* ordered CuIn0.5Al0.5Se2 (I-4, #82), vacant Al site (Va(Al)), growth conditions giving the lowest defect formation energy: r2SCAN with HSE06 band edges defect formation energy ΔH_D,q (q = -3, E_F = E_V) 4.28 eV